Simulation summary

When the gas-phase dissociative electron attachment e⁻ + GaCl(OMe) → GaCl + OCH3⁻ is calculated with PBE0-D3(BJ)//ωB97X-D3(BJ) (remark: not checked against measurements), the thermochemical threshold energy at 0 K is 0.01 eV.

We ran PBE0-D3(BJ)//ωB97X-D3(BJ) on electron-impact ion-pair formation from gas-phase Fe(O2CH)2 yielding Fe(O2CH)⁺ and O2CH⁻ (remark: not checked against measurements) and found that its thermochemical threshold energy at 0 K is 8.85 eV.

When the process CFBrI(g) + e⁻ → CBrI(g) + F⁺(g) + 2e⁻ is calculated with CCSD(T)//ωB97X-D3(BJ) (remark: not checked against measurements), the thermochemical threshold energy at 0 K is 21.49 eV.

We ran CCSD(T)//ωB97X-D3(BJ) on dissociative electron ionisation of an isolated CoI(CO)2 molecule into CoI(CO)⁺, neutral CO and 2 outgoing electrons (remark: not checked against measurements; a large triples correction; a ground state's spin is unsure) and found that its thermochemical threshold energy at 0 K is 9.58 eV.

We ran B2GP-PLYP-D3(BJ)//ωB97X-D3(BJ) on the gas-phase dissociative electron attachment e⁻ + Pd(PF3)2 → Pd(PF3)⁻ + PF3 (remark: not checked against measurements) and found that its thermochemical threshold energy at 0 K is 0.65 eV.

When the gas-phase dissociative electron attachment e⁻ + AsHMe2 → AsHMe⁻ + CH3 is calculated with r2SCAN-D4//ωB97X-D3(BJ) (remark: not checked against measurements), the thermochemical threshold energy at 0 K is 1.65 eV.

When the gas-phase dissociative electron attachment e⁻ + iPrCp → C5H4 (SMILES [C]1C=CC=C1) + iPr⁻ (parent molecule: isopropylcyclopentadienyl radical) is calculated with r2SCAN-D4//ωB97X-D3(BJ) (remark: not checked against measurements), the thermochemical threshold energy at 0 K is 4.41 eV.

We ran ωB97M-V//ωB97X-D3(BJ) on the gas-phase dissociative electron attachment e⁻ + c-C4F7 → c-C4F6 + F⁻ (parent molecule: heptafluorocyclobutyl radical) (remark: not checked against measurements) and found that its thermochemical threshold energy at 0 K is -1.04 eV.